Calculated properties

With LDA, we obtain for Al4GeRhSc (P4/mmm, no. 123) a density of states within about 0.2 eV of the Fermi level of 0.330 states/eV per atom. Calculations on digallium tetrabromide (P-3m1, no. 164) with r²SCAN yield a density of states within about 0.2 eV of the Fermi level of 0.738 states/eV per atom and a mean Fermi velocity of 3.074 10⁵ m/s. Calculations on Ni3P2 (P-4m2, no. 115) with r2SCAN+rVV10 yield a density of states within about 0.2 eV of the Fermi level of 0.705 states/eV per atom. With r²SCAN, we obtain for Nb5Te4 (I4/m, no. 87) (+3% uniaxial strain along [001], other dimensions held) (remark: doubtful: the average over energy may be far from the value at the Fermi level itself, and can even change the other way) a density of states within about 0.2 eV of the Fermi level of 0.612 states/eV per atom. With GGA-PBEsol, we obtain for Zr3Ta2AlC2 (P3m1) a density of states within about 0.2 eV of the Fermi level of 0.643 states/eV per atom. With GGA-PBEsol, we obtain for Cu7Rh (P-6m2, no. 187) a density of states within about 0.2 eV of the Fermi level of 0.404 states/eV per atom. With r2SCAN+rVV10, we obtain for AgIrNi2O6 (R3, no. 146) (remark: doubtful) a density of states within about 0.2 eV of the Fermi level of 0.588 states/eV per atom, a spin polarisation near the Fermi level of -4.81 % and a largest spin moment on one atom of 1.416 μB. Calculations on InPt3 (I4/mmm, no. 139) (+0.8% uniaxial strain along [110]) with HSE yield a density of states within about 0.2 eV of the Fermi level of 0.554 states/eV per atom, a mean Fermi velocity of 5.057 10⁵ m/s, an energy relative to the unstrained cell of 0.371 meV/atom and a uniaxial stress, positive in tension of 0.674 GPa. With r²SCAN, we obtain for BiIn2Sb (P2_1/m, no. 11) (+1.5% biaxial strain in the (100) plane) (remark: doubtful: it relaxed to a cell whose proportions differ from the given one's by over 8%) a density of states within about 0.2 eV of the Fermi level of 0.302 states/eV per atom, an energy relative to the unstrained cell of 1.808 meV/atom and a mean in-plane stress, positive in tension of 0.520 GPa. Calculations on GaNiPdSc (F-43m, no. 216) with WC yield a density of states within about 0.2 eV of the Fermi level of 0.549 states/eV per atom and a mean Fermi velocity of 5.441 10⁵ m/s. With r²SCAN, we obtain for SeTe3Ti (Ama2, no. 40) (on the lattice of HfTe3Se) a density of states within about 0.2 eV of the Fermi level of 0.216 states/eV per atom, a shear modulus (Hill average) of 19.96 GPa, a Young's modulus (Hill average) of 46.04 GPa, a Poisson's ratio (Hill average) of 0.153, a longitudinal speed of sound in a polycrystal of 2.966 km/s and a transverse speed of sound in a polycrystal of 1.898 km/s. With rev-vdW-DF2, we obtain for ZrTi2Se6 (P-31m) a density of states within about 0.2 eV of the Fermi level of 0.274 states/eV per atom. Calculations on AgCuNiSn (Pmmm) (on the lattice of AgCuPdSn) with r²SCAN yield a density of states within about 0.2 eV of the Fermi level of 0.476 states/eV per atom, a mean Fermi velocity of 6.786 10⁵ m/s and a largest spin moment on one atom of 0.000 μB. With optPBE-vdW, we obtain for Nb5Pd (Cmmm) a density of states within about 0.2 eV of the Fermi level of 0.887 states/eV per atom. With LDA, we obtain for K2TaBr6 (Fm-3m) (-0.75% biaxial strain in the (001) plane) a density of states within about 0.2 eV of the Fermi level of 0.915 states/eV per atom. Calculations on YSi2 (C2/m) with GGA-PBEsol yield a density of states within about 0.2 eV of the Fermi level of 0.221 states/eV per atom, a shear modulus (Hill average) of 59.27 GPa, a Young's modulus (Hill average) of 147.3 GPa, an energy relative to the I41/amd structure of -17.35 meV/atom, a Poisson's ratio (Hill average) of 0.243 and a longitudinal speed of sound in a polycrystal of 6.459 km/s. With HSE, we obtain for AlCd7 (Fm-3m, no. 225) (remark: doubtful) a density of states within about 0.2 eV of the Fermi level of 0.294 states/eV per atom. With rev-vdW-DF2, we obtain for Cd2MgO4Sn (Imm2, no. 44) a density of states within about 0.2 eV of the Fermi level of 0.018 states/eV per atom. With GGA-PBEsol, we obtain for NbO2PSr (P4/mmm, no. 123) a density of states within about 0.2 eV of the Fermi level of 0.116 states/eV per atom. With GFN1-xTB (tight binding), we obtain for PtS4W (R-3m, no. 166) (remark: doubtful: it relaxed to a cell whose proportions differ from the given one's by over 8%) a density of states within about 0.2 eV of the Fermi level of 0.254 states/eV per atom. With r²SCAN, we obtain for IrLuSi3 (I4mm, no. 107) a density of states within about 0.2 eV of the Fermi level of 0.241 states/eV per atom. With GGA-PBEsol, we obtain for AlPd3 (Pm-3m, no. 221) a density of states within about 0.2 eV of the Fermi level of 0.804 states/eV per atom and a mean Fermi velocity of 3.524 10⁵ m/s. With OFR2, we obtain for Ir6MnTi (P-6m2, no. 187) a density of states within about 0.2 eV of the Fermi level of 0.786 states/eV per atom, a spin polarisation near the Fermi level of 36.15 % and a largest spin moment on one atom of 2.363 μB. Calculations on Al3Rh5 (Cmmm, no. 65) (+2% biaxial strain in the (010) plane, other dimensions held) with BLYP yield a density of states within about 0.2 eV of the Fermi level of 0.663 states/eV per atom.